ZnSb2 [P21/c], temperature: 600, bands: hse06, carriers: holes, doping: 19 / r²SCAN's bands fitted to HSE06's (with spin-orbit coupling) / HSE06 band gap of the underlying bands, including spin–orbit coupling: 0.80 eV
orthorhombic Li3CrF6 / r²SCAN+U (remark: the magnetic order is undecided) / highest magnetic moment on any atom: 2.40 μ_B / μ_0M_s: 0.00 T / lowest energy among non-FM spin configurations, referenced to FM: 0.0 meV per magnetic atom
Hf3Ge2 [P4/mbm] / r²SCAN / magnetic moment per atom: 0.00 μB/atom
V2Mo2O11 [R-3m] / HSE / computed bandgap energy: 1.76 eV
Cu2HgSiTe2Se2 [C2] / r²SCAN+rVV10 / shear modulus of elasticity: 24 GPa / Young's modulus of elasticity: 64 GPa
half-Heusler LiMgP [F-43m], (211) surface / r²SCAN+rVV10 / surface energy per unit area: 1.16 J/m²
AuAs2Te2 [R-3m] / r²SCAN+rVV10 / ΔEf: 0.03 eV atom⁻¹
InGePS [P63mc] / r²SCAN+rVV10 / magnetic moment per atom: 0.00 μB/atom
CdIn [I41md] / r²SCAN / ρλ product: 11.9 10⁻¹⁶ Ω m² / product of bulk resistivity and mean free path along the most favourable axis: 11.6 10⁻¹⁶ Ω m² / (ρλ)_max (worst axis): 12.6 10⁻¹⁶ Ω m² / current spin polarization P (majority minus minority): 0.00 %
Sc6Si10O29 [P-1] / r²SCAN / theoretical density: 3.30 g/cm^3 / formation energy with respect to competing phases: 25 meV/atom / E_coh: 6.71 eV atom⁻¹
YSiS [P3m1], wavelength: 633, thickness: 10 / GGA-PBEsol / reflectance contrast between polarisations at 633 nm: 6 points / color coordinate difference a* − b*: 24
TlYO3 [P63cm] / r²SCAN / ΔEf: -2.32 eV atom⁻¹
CsK2P [Fm-3m] / r²SCAN+rVV10 / theoretical density: 3.09 g/cm^3 / formation energy with respect to competing phases: 1 meV/atom / E_coh: 1.90 eV atom⁻¹
ZnV2O4 [Fd-3m], temperature: 300 / Boltzmann equation in PET-OMat, on a structure that the potential relaxed and DFT didn't / isotropic average of the lattice thermal conductivity κl at 300 K from MLP-based BTE calculations: 17.64 W/(m K) / phonon thermal conductivity in the direction of highest conductivity at 300 K from Boltzmann transport calculations with an ML potential: 17.64 W/(m K) / Boltzmann-transport lattice thermal conductivity κl along the poorest-conducting direction at 300 K from a machine-learned force field: 17.64 W/(m K) / max-to-min anisotropy ratio of the phonon thermal conductivity at 300 K from BTE calculations with a machine-learned force field: 1.00 / average isotopically pure lattice thermal conductivity at 300 K (BTE, machine-learning potential): 17.93 W/(m K) / mean ratio of phonon linewidth to phonon frequency at 300 K from the Boltzmann equation with MLIP force constants: 1.34 %
rhombohedral antimony triselenide [R-3m] / HSE / computed bandgap energy: 0.33 eV [experiment: Sb2Se3 (orthorhombic, Pnma): band gap = 1.2 eV]
TaMn(211) surface [Pm-3m], spin polarisation off / GGA-PBEsol / surface energy per unit area: 3.52 J/m²
LiVS2 [P31m], no spin / r²SCAN+rVV10 / ΔEf: -1.31 eV atom⁻¹
Sr4Sn3O10 [I4/mmm] / HSE / computed Eg (direct): 4.10 eV
SrSe3 [Aea2] / r²SCAN+rVV10 / ΔEf: -1.14 eV atom⁻¹
NaLiC12 [Immm] / anisotropic Eliashberg theory in PBEsol / superconducting transition temperature from anisotropic Eliashberg theory: 1.0 K
HfW6O14 [P3], temperature: 300, grain: 50 / Boltzmann equation in PET-MAD, on a structure that the potential relaxed and DFT didn't / isotropic average of the lattice thermal conductivity κl at 300 K from MLP-based BTE calculations: 17.10 W/(m K) / phonon thermal conductivity in the direction of highest conductivity at 300 K from Boltzmann transport calculations with an ML potential: 17.71 W/(m K) / Boltzmann-transport lattice thermal conductivity κl along the poorest-conducting direction at 300 K from a machine-learned force field: 15.88 W/(m K) / max-to-min anisotropy ratio of the phonon thermal conductivity at 300 K from BTE calculations with a machine-learned force field: 1.11 / average isotopically pure lattice thermal conductivity at 300 K (BTE, machine-learning potential): 17.22 W/(m K) / mean ratio of phonon linewidth to phonon frequency at 300 K from the Boltzmann equation with MLIP force constants: 0.74 %
LiAlAs2 [P-421m] / r²SCANh / volume per atom: 22.7 Å^3/atom
CuPtO2 [Pmna], temperature: 300 / Boltzmann equation in r²SCAN+U (remark: without scattering by spins) / average lattice thermal conductivity at 300 K (r2SCAN+U): 51.0 W/(m K) / lowest directional κL at 300 K (r2SCAN+U, phonon BTE): 41.83 W/(m K) / κL,max/κL,min at 300 K from the r²SCAN+U phonon BTE: 1.35
Rb2CdCl4 [I4/mmm] / r²SCAN+rVV10 / theoretical density: 3.27 g/cm^3 / formation energy with respect to competing phases: 15 meV/atom / E_coh: 3.11 eV atom⁻¹
In2Ga3O6N [Imm2] / r²SCAN / maximum directional lattice thermal conductivity at 300 K from the Boltzmann transport equation with r2SCAN: 35.84 W/(m K)
MgSb2Te4 [R-3m], temperature: 300, bands: hse06, carriers: electrons, doping: 19 / AMSET without the carriers' screening of phonons (r²SCAN's bands fitted to HSE06's, with spin-orbit coupling) / n-type carrier mobility at 300 K computed with AMSET: 137 cm² V⁻¹ s⁻¹ / AMSET electron mobility along the second-best axis at 300 K: 200 cm² V⁻¹ s⁻¹ / relative contribution of polar optical phonons to electron scattering in the pure crystal at 300 K: 96 % / 1/τ_POP (electrons, pure crystal, 300 K): 46.3 per ps / AMSET-calculated mobility at 300 K for an electron concentration of 10¹⁹ cm⁻³: 105 cm² V⁻¹ s⁻¹ / electrical conductivity at an electron concentration of 10¹⁹ cm⁻³ and 300 K (AMSET): 169 S/cm
Ba3Lu4O9 [R32] / r²SCAN / computed Kane energy at the minimum direct band gap: 1.03 eV
SrCaAg2As2 [P-3m1] / rev-vdW-DF2 / magnetic moment per atom: 0.00 μB/atom
Mn3FeTe4 [P-3m1] / r²SCAN / theoretical density: 6.39 g/cm^3 / E_coh: 3.31 eV atom⁻¹
ReTcB4 [Pmm2] / the Boltzmann equation for a metal (r²SCAN, scaled by Ziman's formula, with PBEsol's spin-orbit correction) / resistivity due to phonon scattering at 77 K, calculated with Ziman's formula: 2.22 uOhm cm
Rb6BaSnNb6O21 [R3] / GGA-PBEsol / theoretical density: 5.90 g/cm^3 / formation energy with respect to competing phases: 24 meV/atom
Mg2InBi2 [P-3m1] / r²SCAN / magnetic moment per atom: 0.00 μB/atom